Simulation summary

A Zn atom (neighbours O at 1.85, 1.89 and 1.90 Å; nearest metal Ga at 2.88 Å; 2.46 Å from the defect) at an O vacancy (charge +2; the missing O was bonded to 1 In, 1 Ga and 1 Zn; nearest metals In at 2.4 Å, Zn at 2.5 Å, Ga at 3.0 Å, Ga at 3.4 Å and Zn at 3.8 Å) in amorphous InGaZnO4 of low density (4.75 g/cm³) was studied in r²SCAN (remark: such values missed their lab check; a learned potential made the glass; includes a lasting rearrangement of the glass), where its electric quadrupole interaction constant C_Q(⁶⁷Zn) equals 53.5 MHz and its EFG asymmetry parameter η equals 0.16.
Within PBE0-D3(BJ) on r²SCAN+rVV10 geometries, one NH3 molecule in non-crystalline SiO$_{2}$ of normal mass density from a bond-switching simulation (remark: not checked against measurements; the glass is a bond-switching model; in some cells a lower path may be missing) is found to have a median activation energy of permeability for 5 model cells (peak of the lowest-barrier path across the glass, gas-phase reference) of 0.42 eV and a median migration energy E$_{m}$ of 5 model cells (deepest site to the peak of the lowest-barrier path across the glass) of 1.08 eV.